Simulation summary

PdPtTi₆ (Pm3̄) | HSE06 | theoretical Eg 0.00 eV